H interstitial near SiO2/Si(001) with 1.5% biaxial tension, amorphous SiO2 layer, 1.2 Å away from interface 1, bonded to 1 silicon when the charge is +1 and to 1 hydrogen when it is -1; TASK (remark: one site in one model; one charge is only metastable; includes a wider rearrangement of the stack; its rebonding leaves an atom further out short of a bond; the H stays a proton, with its electrons on the stack's own atoms; the same calculation in HSE06 missed its lab check); (+1/0) charge transition level above the Si VBM 1.12 eV